Relaxed structures from a DFT study of the reaction BH3(g) → BH2* + H* (dissociative adsorption) at the two atoms of one dimer (bare C and bare C) on otherwise H-covered diamond(001)-2×1

They can include metastable forms and reference structures, such as a clean host or a free molecule. Learned potentials proposed many of the starting structures, and made any amorphous part.

A slab (C112H30), relaxed in r2SCAN+rVV10 with the first 48 atoms held:
142
Lattice="10.0618 0 0 0 10.0618 0 0 0 25" pbc="T T F"
H 0 2.59 6
H 2.515 2.59 6
H 5.031 2.59 6
H 7.546 2.59 6
H 0 4.957 6
H 2.515 4.957 6
H 5.031 4.957 6
H 7.546 4.957 6
H 0 7.62 6
H 2.515 7.62 6
H 5.031 7.62 6
H 7.546 7.62 6
H 0 9.988 6
H 2.515 9.988 6
H 5.031 9.988 6
H 7.546 9.988 6
C 0 2.973 7.01
C 2.515 2.973 7.01
C 5.031 2.973 7.01
C 7.546 2.973 7.01
C 0 4.573 7.01
C 2.515 4.573 7.01
C 5.031 4.573 7.01
C 7.546 4.573 7.01
C 0 8.004 7.01
C 2.515 8.004 7.01
C 5.031 8.004 7.01
C 7.546 8.004 7.01
C 0 9.604 7.01
C 2.515 9.604 7.01
C 5.031 9.604 7.01
C 7.546 9.604 7.01
C 1.258 0 7.785
C 3.773 0 7.785
C 6.289 0 7.785
C 8.804 0 7.785
C 1.258 2.515 7.785
C 3.773 2.515 7.785
C 6.289 2.515 7.785
C 8.804 2.515 7.785
C 1.258 5.031 7.785
C 3.773 5.031 7.785
C 6.289 5.031 7.785
C 8.804 5.031 7.785
C 1.258 7.546 7.785
C 3.773 7.546 7.785
C 6.289 7.546 7.785
C 8.804 7.546 7.785
C 1.265 1.258 8.624
C 3.764 1.256 8.619
C 6.298 1.256 8.619
C 8.797 1.258 8.624
C 1.265 6.288 8.624
C 3.764 6.291 8.619
C 6.298 6.29 8.619
C 8.797 6.288 8.624
C 1.268 3.773 8.785
C 3.762 3.773 8.783
C 6.299 3.773 8.783
C 8.794 3.773 8.785
C 1.267 8.804 8.783
C 3.763 8.804 8.782
C 6.299 8.804 8.782
C 8.795 8.804 8.783
C 5.031 1.249 9.485
C 0 1.258 9.499
C 0 6.288 9.499
C 5.031 6.298 9.485
C 2.516 1.257 9.601
C 7.546 1.258 9.601
C 0 3.773 9.588
C 5.031 3.773 9.584
C 2.516 6.289 9.601
C 7.546 6.289 9.601
C 0 8.804 9.587
C 5.031 8.804 9.585
C 2.517 3.773 9.694
C 7.545 3.773 9.693
C 2.515 8.804 9.687
C 7.547 8.804 9.687
C 0 0.015 10.394
C 5.031 0.013 10.39
C 0 2.501 10.395
C 5.031 2.478 10.373
C 0 5.046 10.395
C 5.031 5.068 10.373
C 0 7.532 10.393
C 5.031 7.533 10.39
C 2.515 0.012 10.573
C 7.546 0.012 10.574
C 2.514 2.503 10.583
C 7.547 2.503 10.583
C 2.514 5.044 10.583
C 7.547 5.043 10.583
C 2.515 7.534 10.573
C 7.546 7.534 10.573
C 1.168 0.014 11.384
C 3.863 0.012 11.382
C 6.199 0.012 11.382
C 8.893 0.014 11.384
C 1.167 2.501 11.387
C 3.861 2.488 11.397
C 6.201 2.488 11.397
C 8.895 2.501 11.387
C 1.167 5.045 11.387
C 8.895 5.045 11.387
C 3.861 5.059 11.397
C 6.201 5.059 11.397
C 1.168 7.532 11.384
C 3.863 7.535 11.382
C 6.199 7.534 11.382
C 8.893 7.532 11.384
C 4.337 3.773 12.055
C 5.725 3.773 12.054
C 4.222 1.246 12.217
C 5.84 1.246 12.217
C 0.811 1.257 12.209
C 9.25 1.257 12.209
C 0.813 3.773 12.185
C 9.249 3.773 12.185
C 0.811 6.289 12.209
C 4.222 6.301 12.217
C 5.84 6.301 12.217
C 9.251 6.289 12.209
C 0.813 8.804 12.18
C 4.218 8.804 12.177
C 5.844 8.804 12.177
C 9.249 8.804 12.181
H 3.789 1.245 13.221
H 6.272 1.245 13.221
H 1.247 1.257 13.213
H 8.815 1.257 13.214
H 1.245 3.773 13.19
H 8.817 3.773 13.19
H 1.247 6.29 13.214
H 3.79 6.302 13.221
H 6.272 6.302 13.221
H 8.815 6.29 13.213
H 1.237 8.805 13.189
H 3.794 8.805 13.186
H 6.267 8.804 13.186
H 8.825 8.804 13.189

A slab (BC112H33), relaxed in r2SCAN+rVV10 with the first 48 atoms held:
146
Lattice="10.0618 0 0 0 10.0618 0 0 0 25" pbc="T T F"
H 0 2.59 6
H 2.515 2.59 6
H 5.031 2.59 6
H 7.546 2.59 6
H 0 4.957 6
H 2.515 4.957 6
H 5.031 4.957 6
H 7.546 4.957 6
H 0 7.62 6
H 2.515 7.62 6
H 5.031 7.62 6
H 7.546 7.62 6
H 0 9.988 6
H 2.515 9.988 6
H 5.031 9.988 6
H 7.546 9.988 6
C 0 2.973 7.01
C 2.515 2.973 7.01
C 5.031 2.973 7.01
C 7.546 2.973 7.01
C 0 4.573 7.01
C 2.515 4.573 7.01
C 5.031 4.573 7.01
C 7.546 4.573 7.01
C 0 8.004 7.01
C 2.515 8.004 7.01
C 5.031 8.004 7.01
C 7.546 8.004 7.01
C 0 9.604 7.01
C 2.515 9.604 7.01
C 5.031 9.604 7.01
C 7.546 9.604 7.01
C 1.258 0 7.785
C 3.773 0 7.785
C 6.289 0 7.785
C 8.804 0 7.785
C 1.258 2.515 7.785
C 3.773 2.515 7.785
C 6.289 2.515 7.785
C 8.804 2.515 7.785
C 1.258 5.031 7.785
C 3.773 5.031 7.785
C 6.289 5.031 7.785
C 8.804 5.031 7.785
C 1.258 7.546 7.785
C 3.773 7.546 7.785
C 6.289 7.546 7.785
C 8.804 7.546 7.785
C 1.265 1.258 8.624
C 3.764 1.256 8.619
C 6.298 1.256 8.619
C 8.797 1.258 8.624
C 1.265 6.288 8.624
C 3.764 6.29 8.619
C 6.298 6.29 8.619
C 8.797 6.288 8.624
C 1.268 3.773 8.785
C 3.762 3.773 8.783
C 6.299 3.773 8.783
C 8.794 3.773 8.785
C 1.267 8.804 8.783
C 3.763 8.804 8.782
C 6.298 8.804 8.782
C 8.795 8.804 8.783
C 5.031 1.249 9.485
C 0 1.258 9.499
C 0 6.288 9.499
C 5.031 6.298 9.485
C 2.516 1.258 9.601
C 7.546 1.258 9.601
C 0 3.773 9.588
C 5.031 3.773 9.584
C 2.516 6.289 9.601
C 7.546 6.289 9.601
C 0 8.804 9.587
C 5.031 8.804 9.585
C 2.517 3.773 9.694
C 7.545 3.773 9.693
C 2.515 8.804 9.687
C 7.546 8.804 9.687
C 0 0.015 10.393
C 5.031 0.013 10.39
C 0 2.501 10.395
C 5.031 2.478 10.374
C 0 5.046 10.395
C 5.031 5.068 10.374
C 0 7.532 10.393
C 5.031 7.533 10.39
C 2.515 0.012 10.573
C 7.546 0.012 10.573
C 2.514 2.503 10.583
C 7.548 2.503 10.583
C 2.514 5.043 10.583
C 7.547 5.043 10.583
C 2.515 7.534 10.574
C 7.546 7.534 10.573
C 1.168 0.014 11.384
C 3.863 0.012 11.382
C 6.199 0.012 11.382
C 8.893 0.014 11.383
C 1.167 2.501 11.387
C 3.861 2.488 11.397
C 6.201 2.488 11.397
C 8.895 2.501 11.386
C 1.167 5.045 11.387
C 8.895 5.045 11.386
C 3.861 5.059 11.397
C 6.201 5.059 11.397
C 1.168 7.532 11.384
C 3.863 7.535 11.382
C 6.199 7.534 11.382
C 8.893 7.532 11.384
C 4.338 3.773 12.055
C 5.725 3.773 12.055
C 4.222 1.246 12.217
C 5.84 1.245 12.217
C 0.81 1.257 12.21
C 9.25 1.257 12.209
C 0.813 3.773 12.185
C 9.248 3.773 12.184
C 0.811 6.289 12.209
C 4.222 6.301 12.217
C 5.84 6.301 12.217
C 9.25 6.29 12.209
C 0.813 8.804 12.181
C 4.218 8.804 12.177
C 5.844 8.804 12.177
C 9.249 8.804 12.18
H 3.789 1.245 13.221
H 6.273 1.245 13.221
H 1.245 1.258 13.215
H 8.814 1.258 13.212
H 1.243 3.772 13.191
H 8.816 3.771 13.189
H 1.247 6.289 13.214
H 3.79 6.302 13.221
H 6.272 6.302 13.221
H 8.814 6.291 13.213
H 1.237 8.805 13.19
H 3.794 8.805 13.186
H 6.268 8.804 13.186
H 8.824 8.804 13.189
H 7.581 2.436 15.259
H 9.62 2.454 15.575
B 8.51 2.558 15.996
H 8.329 2.782 17.151
